DFT results

the interface between Mo (110) and HfC (001) was studied in r²SCAN+rVV10, where its ideal work of separation equals 3.44 J/m^2, its interfacial work of adhesion (bounded above by 2γ of the metal) equals 3.44 J/m^2, its Young–Dupré contact angle equals 88.8 degrees and its interfacial separation equals 1.77 Å.
ZnSe (110)/La2Si2O7 (011) was studied in r²SCAN+rVV10, where its ideal work of separation equals 0.708 J/m^2, its smallest cross-interface atomic separation equals 1.99 Å and its interface dipole potential equals 2.70 eV.
Within r²SCAN+rVV10 with HSE06 band edges, Pm-3n Mo3Si(110) on F-43m ZnS(110) (remark: this method failed a lab check: a barrier's change between two metals on one substrate) is found to have a barrier height Φ_Bn of 1.46 eV and a barrier height Φ_Bp of 1.95 eV.
Within r²SCAN+rVV10 with HSE06 band edges, SrO (100) deposited on BeSe (100) is found to have a valence band step from BeSe to SrO of -1.94 eV and a conduction band step from BeSe to SrO of -0.501 eV.
Pbcn FeAl3Si2(001) on Fm-3m MgO(100), fit 2 was studied in r²SCAN+rVV10 (remark: this method failed a lab check: work of separation), where its ideal work of separation equals 1.02 J/m^2.
HfMo2 (100)/SrBi2Ta2O9 (100) was studied in r²SCAN+rVV10, where its smallest cross-interface atomic separation equals 1.98 Å and its interface dipole potential equals -1.97 eV.
Within r2SCAN meta-GGA, Ru6 Si5 Ti1 (space group Cmmm, #65) is found to have a bulk elastic modulus of 274 GPa.
Within r²SCAN+rVV10, P-31m Ta2N(0001) on P63/mmc BN(0001) (remark: this method failed a lab check: work of separation) is found to have an ideal work of separation of 0.739 J/m^2.